DFT results

[r2SCAN+SOC] Zr2Hf5N2 (C2/m), (010) facet, film 4.4 angstroms in thickness (remark: doubtful: it includes the strain energy of another functional's geometry): surface energy = 1.64 J/m2
[PET-MAD-S 1.6 (machine-learned potential)] Sn2Ge5Se5Te2 (Imm2): volume = 26.1 Å³/atom
[r²SCAN] ZrSn3O8 (I-42m): volume = 11.4 Å³/atom
[PBEsol] scandium monoselenide (ScSe) (P-6m2), bromine at the selenium position, 1 in every 18 substituted: density of states within about 0.4 eV of the Fermi level = 0.987 states/eV per atom